WTi<sub>2</sub>Si<sub>2</sub>C<sub>5</sub> (#160), substitutional Ge on the C site (site 3 of 5), 1 in 20 / r2SCAN+SOC / density of states within about 0.4 eV of the Fermi energy: 0.286 states/eV per atom
spinel Yb<sub>2</sub>MnS<sub>4</sub>, neutral vacancy on the Yb sublattice, 28-atom cell / r2SCAN (remark: 4f moments left out) / density of states within about 0.4 eV of the Fermi energy: 0.275 states/eV per atom / electron spin polarization in an energy window around E<sub>F</sub>: 99.76 % / net spin magnetic moment per cell: 17 μ_B / largest local magnetic moment (spin contribution): 4.177 μ_B